Crystal, Functional, Remark, Result
Au adsorbed on free-standing single-layer 2H-MoS2, HSE06 hybrid DFT, "such sites, shapes and spins missed their lab check", "total spin moment, charge state +1 0.0 μB; d(Au–S) to the nearest neighbour at q = +1 2.25 Å; Au atom height h relative to the outer atomic plane of the sheet at charge +1 2.19 Å; Au Bader charge, charge state +1 0.36 e; total spin moment, charge state 0 1 μB; d(Au–S) to the nearest neighbour at q = 0 2.38 Å"
reaction CFClI(g) + e⁻ → CFI⁻(g) + Cl(g), ωB97M-V//ωB97X-D3(BJ), not checked against measurements, minimum energy thermochemically required for the reaction at 0 K 1.13 eV